Computed values

| compound | symmetry | method | result |
|---|---|---|---|
| C17H12F4O | P-1 | r²SCAN+rVV10 | electrons per atom (filled shells, F 2p) 5.2; band centre from the valence band top (filled shells, F 2p) -6.77 eV |
| TbSF | P4/nmm | r2SCAN | electrons per atom (filled shells, Tb 5d) 1.5; band centre from the valence band top (filled shells, Tb 5d) -3.95 eV; electrons per atom (filled shells, S 3p) 4.7; band centre from the valence band top (filled shells, S 3p) -1.83 eV; electrons per atom (filled shells, F 2p) 5.6; band centre from the valence band top (filled shells, F 2p) -5.91 eV |
| C26H24CuF2N4O8 | P-1, no. 2 | r²SCAN+rVV10 | electrons per atom (filled shells, N 2p) 3.8; band centre from the valence band top (filled shells, N 2p) -5.27 eV; electrons per atom (filled shells, H 1s) 0.6; band centre from the valence band top (filled shells, H 1s) -6.37 eV; electrons per atom (filled shells, Cu 3d) 9.3; band centre from the valence band top (filled shells, Cu 3d) -1.98 eV |
| NiSbO(PO4)2 | Pnma, no. 62 | r²SCAN+U | electrons per atom (filled shells, P 3p) 1.0; band centre from the valence band top (filled shells, P 3p) -5.24 eV; electrons per atom (filled shells, O 2p) 5.0; band centre from the valence band top (filled shells, O 2p) -2.99 eV |
| CuGaAl6 | P4/mmm | r2SCAN | electrons per atom (filled shells, Cu 3d) 9.7; band centre from the Fermi level (filled shells, Cu 3d) -3.88 eV; electrons per atom (filled shells, Ga 4s) 1.2; band centre from the Fermi level (filled shells, Ga 4s) -5.81 eV; electrons per atom (filled shells, Ga 4p) 2.2; band centre from the Fermi level (filled shells, Ga 4p) -4.36 eV |
| La5Ge3N9 | Aea2 | r2SCAN | electrons per atom (filled shells, Ge 4p) 1.2; band centre from the valence band top (filled shells, Ge 4p) -3.85 eV; electrons per atom (filled shells, N 2p) 4.1; band centre from the valence band top (filled shells, N 2p) -1.96 eV |
| ScIr2Al2 | P4/mbm, no. 127 | r2SCAN | electrons per atom (filled shells, Sc 3d) 1.8; band centre from the Fermi level (filled shells, Sc 3d) -2.38 eV; electrons per atom (filled shells, Ir 5d) 8.2; band centre from the Fermi level (filled shells, Ir 5d) -3.21 eV; electrons per atom (filled shells, Al 3p) 2.2; band centre from the Fermi level (filled shells, Al 3p) -4.42 eV |
| Sc4PdCu2Ag | R-3m, no. 166 | r2SCAN | electrons per atom (filled shells, Sc 3d) 1.9; band centre from the Fermi level (filled shells, Sc 3d) -1.94 eV; electrons per atom (filled shells, Pd 4d) 9.3; band centre from the Fermi level (filled shells, Pd 4d) -3.80 eV; electrons per atom (filled shells, Cu 3d) 9.7; band centre from the Fermi level (filled shells, Cu 3d) -3.19 eV |
| Bi3O3(PO4) | C2/m | r2SCAN | electrons per atom (filled shells, O 2p) 5.0; band centre from the valence band top (filled shells, O 2p) -2.86 eV |
| RbGa7 | R-3m, no. 166 | r2SCAN | electrons per atom (filled shells, Rb 4p) 6.0; band centre from the Fermi level (filled shells, Rb 4p) -12.87 eV; electrons per atom (filled shells, Ga 4s) 1.1; band centre from the Fermi level (filled shells, Ga 4s) -6.74 eV; electrons per atom (filled shells, Ga 4p) 2.1; band centre from the Fermi level (filled shells, Ga 4p) -3.92 eV |
| ScPd2AgGa2 | P-3m1, no. 164 | r2SCAN | electrons per atom (filled shells, Ga 4s) 1.3; band centre from the Fermi level (filled shells, Ga 4s) -6.81 eV; electrons per atom (filled shells, Ga 4p) 2.4; band centre from the Fermi level (filled shells, Ga 4p) -3.23 eV |
| Fe3Rh4Si | I4/mmm, no. 139 | r2SCAN | electrons per atom (filled shells, Fe 3d) 6.4; band centre from the Fermi level (filled shells, Fe 3d) -3.86 eV; electrons per atom (filled shells, Rh 4d) 8.4; band centre from the Fermi level (filled shells, Rh 4d) -3.32 eV; electrons per atom (filled shells, Si 3p) 2.9; band centre from the Fermi level (filled shells, Si 3p) -5.12 eV |